DFT results

tetragonal dititanium carbide (space group I41/amd), Zn substitutional on Ti, substituted fraction x = 1/16
functional: r2SCAN
D(E) averaged from about 0.4 eV below to about 0.4 eV above EF: 0.570 states/eV per atom

Sr2AgGa (space group P4/mmm), neutral Ag-on-Ga antisite, 32-atom cell
functional: r2SCAN
D(E) averaged from about 0.4 eV below to about 0.4 eV above EF: 0.653 states/eV per atom

LaOs2B2 (space group Fddd), neutral La-on-Os antisite, 30-atom cell
functional: r2SCAN+SOC
D(E) averaged from about 0.4 eV below to about 0.4 eV above EF: 0.312 states/eV per atom

monoclinic SrAuSbSe3 (space group P21/m)
functional: OFR2
D(E) averaged from about 0.4 eV below to about 0.4 eV above EF: 0.092 states/eV per atom

ZrTaIr2 (space group P4/mmm)
functional: PBEsol
D(E) averaged from about 0.4 eV below to about 0.4 eV above EF: 0.742 states/eV per atom

monoclinic scandium molybdenum nitride Sc3MoN4 (space group P2/c)
functional: r2SCAN
D(E) averaged from about 0.4 eV below to about 0.4 eV above EF: 0.185 states/eV per atom

monoclinic GeSi5C5Sn (space group Pm), Sb substitutional on Sn, substituted fraction x = 1/4
functional: r2SCAN
D(E) averaged from about 0.4 eV below to about 0.4 eV above EF: 0.092 states/eV per atom

trigonal intermetallic TiTa3Mn8 (space group P3m1), neutral Mn vacancy (site 4 of 4), 36-atom host supercell
functional: r2SCAN
remark: doubtful: the cell isn't fully relaxed
D(E) averaged from about 0.4 eV below to about 0.4 eV above EF: 0.917 states/eV per atom
near-EF spin polarization: 4.57 %
total magnetic moment per cell: 23.67 μ_B
max. atomic spin moment ms: 2.856 μ_B

orthorhombic titanium niobium vanadium nitride Ti3Nb2VN6 (space group Pmm2), Bi substitutional on Nb (site 1 of 2), substituted fraction x = 1/8
functional: r2SCAN+D3(BJ)-ATM
D(E) averaged from about 0.4 eV below to about 0.4 eV above EF: 0.438 states/eV per atom

L12 MnNi3 (space group Pm-3m), Mo substitutional on Ni, x_Mo = 8.33%
functional: PBEsol
remark: doubtful: the average over energy may be far from the value at the Fermi level itself, and can even change the other way
D(E) averaged from about 0.4 eV below to about 0.4 eV above EF: 0.996 states/eV per atom
near-EF spin polarization: 2.60 %

monoclinic VSn2PtS7Te (space group Cm)
functional: LDA
D(E) averaged from about 0.4 eV below to about 0.4 eV above EF: 0.455 states/eV per atom
near-EF spin polarization: 37.84 %
max. atomic spin moment ms: 1.139 μ_B

RbCuF3 (space group P4/mbm), neutral F vacancy (6-fold site), 30-atom cell
functional: HSE06
D(E) averaged from about 0.4 eV below to about 0.4 eV above EF: 0.229 states/eV per atom

tetragonal Hf2FeIr2CoGa2 (space group P-4m2), Al substitutional on Ga, x_Al = 25%
functional: PBEsol
D(E) averaged from about 0.4 eV below to about 0.4 eV above EF: 0.416 states/eV per atom
near-EF spin polarization: 1.59 %
total magnetic moment per cell: 1.633 μ_B
max. atomic spin moment ms: 0.961 μ_B

Ru3Co5Si8 (space group R3), Ga substituting for Co (next to 7 Si), 1 in 10
functional: r2SCAN
D(E) averaged from about 0.4 eV below to about 0.4 eV above EF: 0.346 states/eV per atom
near-EF spin polarization: -26.63 %
total magnetic moment per cell: 2.26 μ_B
max. atomic spin moment ms: 0.612 μ_B

monoclinic intermetallic Co5Ga3Sn2 (space group P21/m), neutral Sn self-interstitial, 40-atom host supercell
functional: r2SCAN
remark: doubtful: a missing or small moment may come from starting with too little spin, or none
D(E) averaged from about 0.4 eV below to about 0.4 eV above EF: 0.882 states/eV per atom

rhombohedral Ti2SbS (space group R3m)
functional: HSE06
D(E) averaged from about 0.4 eV below to about 0.4 eV above EF: 0.502 states/eV per atom

tetragonal intermetallic TiPd2 (space group I4/mmm), Ge substitutional on Pd, substituted fraction x = 1/18
functional: PBEsol
D(E) averaged from about 0.4 eV below to about 0.4 eV above EF: 0.580 states/eV per atom

orthorhombic intermetallic CaLa5Au6 (space group Immm)
functional: optB88-vdW
D(E) averaged from about 0.4 eV below to about 0.4 eV above EF: 0.868 states/eV per atom

Y2Pt4NiAl3 (space group P-4m2), neutral Al vacancy (8-fold site), 30-atom cell
functional: HSE06
D(E) averaged from about 0.4 eV below to about 0.4 eV above EF: 0.400 states/eV per atom

rhombohedral intermetallic La4Zn3Ga (space group R-3m)
functional: HSE12s
D(E) averaged from about 0.4 eV below to about 0.4 eV above EF: 0.819 states/eV per atom

tetragonal dinickel boride (space group I4/mcm)
functional: r2SCAN-L
D(E) averaged from about 0.4 eV below to about 0.4 eV above EF: 0.662 states/eV per atom

TaSi2 (space group P3112), Mn substituting for Ta, 1 in 9
functional: HISS+SOC
D(E) averaged from about 0.4 eV below to about 0.4 eV above EF: 0.200 states/eV per atom

orthorhombic intermetallic ScRh4Ga3 (space group Pmmm), neutral C in an interstitial position, 32-atom host supercell
functional: r2SCAN
D(E) averaged from about 0.4 eV below to about 0.4 eV above EF: 0.315 states/eV per atom

orthorhombic zirconium molybdenum rhenium sulfide ZrMo2ReS8 (space group Pmm2), In substitutional on Mo (site 2 of 2), substituted fraction x = 1/4
functional: HISS
D(E) averaged from about 0.4 eV below to about 0.4 eV above EF: 0.225 states/eV per atom